Simulation summary

| crystal | system | functional | remark | fractional lattice constant change divided by dopant number density [Å3] | calculated strain-induced band-gap shift (dopant lattice strain only) [eV] |
|---|---|---|---|---|---|
| SiGe (space group F-43m) doped with 3.7×10²⁰ cm⁻³ O occupying 1.56% of the Ge sublattice | ordered alloy, periodic array of neutral dopants, at the undoped r2SCAN lattice, site symmetry mm2 | r²SCAN | not checked against measurements | -4.91 | -0.008 |
| InP (F-43m) with Cl on 3.12% of the P sites (6.1×10²⁰ cm⁻³) | periodic array of neutral dopants, at the undoped r2SCAN+rVV10 lattice, site symmetry m | r²SCAN | not checked against measurements; the host is distorted throughout the cell | 1.10 | -0.012 |